DFT results

GaBO2S (space group Ima2, orthorhombic), (010) surface, 18.0 Å thick layer; DFT-LDA (remark: doubtful: it includes the strain energy of another functional's geometry); surface energy per unit area: 0.6 J/m²
TaAl (space group R-3m, rhombohedral), (10-10) surface, 5.1 Å thick layer; DFT (PBE); surface energy per unit area: 1.8 J/m²
SrAg2Sn2 (space group I4/mmm, tetragonal), (100) surface, 6.9 Å thick layer; DFT (PBE); surface energy per unit area: 0.7 J/m²
zinc-blende GaSb (space group F-43m, cubic), (110) surface, 6.6 Å thick layer; r2SCAN+D4; surface energy per unit area: 0.7 J/m²
Co2GeSi (space group P21), (100) surface, 9.1 Å film; PET-OMat-S (machine-learned potential); surface energy per unit area: 1.4 J/m²
hexagonal WSi2 (space group P6_222, hexagonal), (11-20) surface, 5.3 Å thick layer; DFT (PBEsol); surface energy per unit area: 2.5 J/m²
B2 MgRh, (110) surface, 6.6 Å thick layer; rVV10 (remark: doubtful: it includes the strain energy of another functional's geometry); surface energy per unit area: 1.7 J/m²
RhGe (space group Pnma, orthorhombic), (001) surface, 6.5 Å thick layer; DFT (PBE) (remark: doubtful: it includes the strain energy of another functional's geometry); surface energy per unit area: 1.5 J/m²
LiSnSb (space group Cmc2_1, orthorhombic), (100) surface, 6.4 Å thick layer; DFT (PBE) (remark: doubtful: it includes the strain energy of another functional's geometry); surface energy per unit area: 0.4 J/m²
CoNiSi2 (space group Pmc2_1, orthorhombic), (010) surface, 17.2 Å thick layer; DFT (PBE) (remark: doubtful: it includes the strain energy of another functional's geometry); surface energy per unit area: 3.1 J/m²
m-ZrO2, (010) surface, 10.4 Å thick layer; PET-OMat-S (machine-learned potential); surface energy per unit area: 2.2 J/m² [observed: ZrO2 (monoclinic, P21/c): mean surface energy 1.9 J/m² (surface enthalpy, derived from experimental data)]
fcc Ca (space group Fm-3m, cubic), (110) surface, 17.4 Å thick layer; PET-OMAD-S (machine-learned potential); surface energy per unit area: 0.5 J/m²
TiGa3 (space group Pm-3m, cubic), (111) surface, 4.5 Å thick layer; r2SCAN+SOC (remark: doubtful: it includes the strain energy of another functional's geometry); surface energy per unit area: 0.9 J/m²
L10 FePt, (110) surface, 11.4 Å thick layer; DFT (PBE) (remark: doubtful: it includes the strain energy of another functional's geometry); surface energy per unit area: 2.1 J/m²
GeSiO4 (space group Cmmm, orthorhombic), (100) surface, 15.2 Å thick layer; DFT (PBEsol); surface energy per unit area: 1.3 J/m²
Si2CGe (space group P3m1, trigonal), (11-20) surface, 7.0 Å thick layer; DFT (PBE); surface energy per unit area: 0.3 J/m²
LiTaO3 (space group Cmcm, orthorhombic), (100) surface, 13.2 Å thick layer; MACE-MPA-0+D3(BJ) (machine-learned potential); surface energy per unit area: 0.4 J/m²
PdNi2 (space group P-3m1, trigonal), (10-10) surface, 11.4 Å thick layer; DFT (r2SCAN) (remark: doubtful: it includes the strain energy of another functional's geometry); surface energy per unit area: 1.9 J/m²
Pt (space group Fm-3m), (110) surface, 4.2 Å film; DFT (r2SCAN) (remark: doubtful: it includes the strain energy of another functional's geometry); surface energy per unit area: 2.2 J/m² [observed: Pt (Fm-3m): mean surface energy 2.28 J/m² (solid at melting point)]
CoAl2 (space group I4/mmm), (001) surface, 4.1 Å film; DFT (r2SCAN); surface energy per unit area: 1.7 J/m²
Y2ScAlO6 (space group P-6m2, hexagonal), (11-20) surface, 5.3 Å thick layer; DFT (PBEsol); surface energy per unit area: 1.3 J/m²
GaAlAsSb (space group R3m, rhombohedral), (11-20) surface, 8.5 Å thick layer; AM05 (remark: doubtful: it includes the strain energy of another functional's geometry); surface energy per unit area: 0.5 J/m²
CaSc2CO2 (space group I4/mmm, tetragonal), (100) surface, 5.9 Å thick layer; DFT (r2SCAN) (remark: doubtful: it includes the strain energy of another functional's geometry); surface energy per unit area: 1.4 J/m²
Hf2Zr3N5 (space group C2/m, monoclinic), (100) surface, 9.3 Å thick layer; MACE-MPA-0 (machine-learned potential); surface energy per unit area: 2.5 J/m²
monoclinic Ga2O3, (100) surface, 12.1 Å thick layer; MACE-MPA-0 (machine-learned potential); surface energy per unit area: 0.4 J/m²
VPtNi (space group Pmmm, orthorhombic), (110) surface, 8.5 Å thick layer; DFT (PBE) (remark: doubtful: it includes the strain energy of another functional's geometry); surface energy per unit area: 2.2 J/m²
GeSi3O8 (space group Cmmm, orthorhombic), (100) surface, 9.1 Å thick layer; DFT (PBEsol) (remark: doubtful: it includes the strain energy of another functional's geometry); surface energy per unit area: 1.4 J/m²
BeAlB (space group F-43m, cubic), (110) surface, 8.7 Å thick layer; DFT (r2SCAN) (remark: doubtful: it includes the strain energy of another functional's geometry); surface energy per unit area: 1.9 J/m²
SrB6 (space group Pm-3m, cubic), (110) surface, 11.9 Å thick layer; PET-MAD-S 1.6 (machine-learned potential); surface energy per unit area: 3.2 J/m²
Mn3FeTe4 (space group P-3m1, trigonal), (10-10) surface, 3.5 Å thick layer; SevenNet-0 (machine-learned potential); surface energy per unit area: 0.5 J/m²
TaNb2Ru9 (space group P-3m1, trigonal), (0001) surface, 13.3 Å thick layer; DFT (PBEsol); surface energy per unit area: 2.6 J/m²
ZrNiSi2 (space group Pmn2_1, orthorhombic), (100) surface, 7.7 Å thick layer; DFT (PBE); surface energy per unit area: 1.3 J/m²